D03-ordered Fe3Co, (210) facet
functional: DFT (r2SCAN)
specific surface energy: 2.75 J/m^2

Sc7Ta8N16 [P-3m1], (10-11) facet
functional: DFT (r2SCAN)
specific surface energy: 2.29 J/m^2

BaLaAlHfO6 [F-43m]
functional: HSEsol
calculated minimum direct band gap: 5.10 eV
density ρ: 7.80 g/cm^3
energy relative to the most stable decomposition products: 105 meV atom⁻¹

Hf7Pd8Sn4Sb4 [I-4m2]
functional: hybrid DFT (HSE06)
calculated energy gap: 0.78 eV

SrO [R-3m]
functional: DFT (r2SCAN)
elastic shear modulus: 52 GPa
Young modulus: 131 GPa
experiment: SrO (Fm-3m): shear modulus = 58.1 GPa (298 K); SrO (cubic, Fm-3m): Young's modulus = 143 GPa (293 K, polycrystal average from single-crystal data)

CaY7Si8Te24 [R3]
functional: r2SCAN+rVV10
bulk modulus B0: 25 GPa

NaNbO3 [P-1]
functional: r2SCAN, for its lowest face
surface energy γ: 0.28 J/m^2
surface ionization energy: 5.98 eV

Ca4Ta2O9 [P3c1]
functional: DFT (r2SCAN)
bulk modulus B0: 139 GPa

ZnPdSe2 [P4_2/mmc], neutral Se-site vacancy
functional: DFT (r2SCAN)
change in total supercell magnetisation on introducing a vacancy: 0.17 μB

Pb21CoV7O32(PO4)6 [R3]
functional: r2SCAN+rVV10
ΔHf: -2.02 eV/atom

Cu11Mg2BeInSn5Te20 [I-4]
functional: r2SCAN+rVV10
average volume per atom: 28.6 Å³ per atom

Ba2AlNbO6 [P63/mmc]
functional: DFT (r2SCAN)
total magnetic moment per atom: 0.00 μ_B/atom